Simulation summary

When a neutral Au-on-In antisite (site 1 of 2) in Zr4AuIn3 (P4/mmm) (32-atom cell) is calculated with HISS, the density of states within about 0.4 eV of the Fermi level is 0.531 states/eV per atom.
We ran HSE06+D3(BJ) on an In-for-Sn substitution (site 2 of 3) in VSn3S6Se2 (P2/m) (substitution level 1/6) and found that its density of states within about 0.4 eV of the Fermi level is 0.164 states/eV per atom, its spin polarisation near the Fermi level is 38.91 %, its net spin moment of the cell is 1.265 μB and its largest spin moment on one atom is 1.207 μB.
When a neutral Ag antisite on the Cu site (12-fold site) in Ag2Cu (P-3m1) (supercell of 36 atoms) is calculated with HSE12s, the density of states within about 0.4 eV of the Fermi level is 0.225 states/eV per atom.
When a neutral O interstitial in EuFe4P12 (Im-3) (34-atom cell) is calculated with r²SCAN, the density of states within about 0.4 eV of the Fermi level is 0.326 states/eV per atom, the spin polarisation near the Fermi level is 53.49 %, the net spin moment of the cell is 12.2 μB and the largest spin moment on one atom is 6.308 μB.